Simulation summary

Calculations on aqueous [SbF(OH)2(H2O)] (seesaw, singlet) with B3LYP-D4/C-PCM with no outer waters yield a bond length d(Sb-F) of 2.021 angstrom, a Sb–O distance to the hydroxido ligand of 2.015 angstrom and a Sb–O(water) bond distance of 2.610 angstrom.